Computed values

| crystal | symmetry | case | method | result |
|---|---|---|---|---|
| RbAuSeS2(001) slab | #15 | film thickness 13.7 Å | sX-LDA | electron affinity χ 3.25 eV |
| Sc2PtPd | P4/mmm | neutral Pd vacancy, 32-atom cell | r²SCAN+SOC | density of states within about 0.4 eV of the Fermi energy 0.609 states/eV per atom |
| millerite (NiS) | #160 | (11-20) face, film thickness 18.8 Å | DFT-PBEsol | surface energy σ 0.80 J/m^2 |
| ordered Hg0.5Zn0.5S(010) slab | #33 | film thickness 15.9 Å | DFT-PBEsol | calculated E_gap 1.16 eV |